DFT results

DFT-PBEsol predicts that a 2D form of niobium disulfide has an average DOS within approximately ±0.2 eV of the Fermi level of 0.591 states/eV per atom.
DFT-PBEsol gives BLiO4Si [I-4] (remark: without LO-TO splitting) a highest Γ-point phonon frequency of 976 1/cm.
Experimentally, MnN (θ, tetragonally distorted rocksalt, I4/mmm) has an ordered moment of 3.3 μB (for Mn, 298 K, neutron powder diffraction). DFT-PBEsol predicts that MnN [P63mc] has an average DOS within approximately ±0.2 eV of the Fermi level of 0.789 states/eV per atom, a mean Fermi velocity ⟨vF⟩ of 2.752 10⁵ m/s, a degree of spin polarisation around EF of -39.16 % and a maximum site-projected spin moment of 1.276 Bohr magnetons.
DFT-PBEsol predicts that NiPd [P-6m2] has a net magnetization of 0.5 μB/atom.
GLLB-SC gives ordered Mg0.5Zn0.5Te [P3m1] (+1.2% biaxial strain in the (0001) plane) a theoretical energy gap of 2.3 eV.
PET-OMat-S (machine-learned potential) gives MnCuTe2 [P-3m1] a lowest optical phonon frequency at Γ (imaginary shown as negative) of 69.52 1/cm.
DFT (LDA) predicts that a 2D form of niobium diselenide has an average DOS within approximately ±0.2 eV of the Fermi level of 0.867 states/eV per atom.
HSE06@PBE predicts that hexagonal GST-147 [P-3m1] (+0.5% uniaxial strain along [0001]) (remark: doubtful: the step to a band edge, which was taken from another method's bands, may not hold here) has a theoretical minimum direct band gap of 0.304 eV.